DFT results

With r2SCAN meta-GGA, we obtain for SrCa$_{2}$Au$_{6}$ (space group #71) an imaginary dielectric function ε$_{2}$ (interband only) at 3 eV of 8.3 and an imaginary dielectric function ε$_{2}$ (interband only) at 5 eV of 5.7. Calculations on ZrSi2-type TiGe$_{2}$ with r2SCAN meta-GGA yield an imaginary dielectric function ε$_{2}$ (interband only) at 0.5 eV of 48, an imaginary dielectric function ε$_{2}$ (interband only) at 0.75 eV of 36, an imaginary dielectric function ε$_{2}$ (interband only) at 1 eV of 28, an imaginary dielectric function ε$_{2}$ (interband only) at 1.25 eV of 27, an imaginary dielectric function ε$_{2}$ (interband only) at 1.5 eV of 28 and an imaginary dielectric function ε$_{2}$ (interband only) at 2 eV of 28. With r2SCAN meta-GGA, we obtain for Zr$_{2}$MnNi$_{9}$ (space group #123) a net magnetization of 0.47 μ_B/atom. With HSE06 hybrid DFT, we obtain for VSbO$_{4}$ (space group #109) a theoretical bandgap energy of 1.69 eV. Calculations on Ca$_{6}$RuO$_{8}$ (space group #225) with r2SCAN meta-GGA yield a largest sphere-integrated spin magnetic moment of 1.18 μB. With r2SCAN meta-GGA, we obtain for Ag$_{5}$ZnGa$_{2}$ (space group #55) a mean atomic volume of 16.6 A^3/atom. With r²SCAN+U, we obtain for VB$_{4}$O$_{7}$ (space group #63) an energy above the ground-state hull of 45 meV atom⁻¹ and a density of 3.68 g/cm³. Calculations on FePdPt$_{4}$ (space group #123) with r2SCAN meta-GGA yield an absolute local spin moment on Fe including SOC of 3.33 μB, an absolute local spin moment on Pd including SOC of 0.12 μB and a total spin magnetic moment with spin-orbit coupling of 4.15 μB per formula unit. With r2SCAN meta-GGA, we obtain for NbNiPd (space group #63) a density of states at the Fermi level of 0.55 per eV per atom. With r2SCAN meta-GGA, we obtain for Mn$_{2}$NiSn$_{3}$ (space group #65) a number of electrons in occupied 3d states per Mn atom of 5.8, an occupied Mn 3d band center relative to the Fermi level of -2.69 eV, a number of electrons in occupied 3d states per Ni atom of 8.9, an occupied Ni 3d band center relative to the Fermi level of -2.12 eV, a number of electrons in occupied 5s states per Sn atom of 1.5 and an occupied Sn 5s band center relative to the Fermi level of -7.79 eV. Calculations on the ytterbium nickel ruthenium oxide Yb2NiRuO6 (space group C2/m, No. 12) with HSE06 hybrid DFT yield a theoretical lowest direct bandgap of 1.77 eV. Calculations on Ba$_{3}$CoC$_{4}$ (space group #12) with r2SCAN meta-GGA yield an ω$_{p}$ of 1.65 eV, a v$_{F}$,rms of 2.43 ×10⁵ m/s, a product of electrical resistivity ρ and carrier mean free path λ of 48.1 ×10⁻¹⁶ Ω m², a smallest principal plasma frequency of 1.14 eV, a highest plasma frequency ω$_{p}$ in any direction of 1.91 eV and a ρ × λ (best axis) of 37.0 ×10⁻¹⁶ Ω m².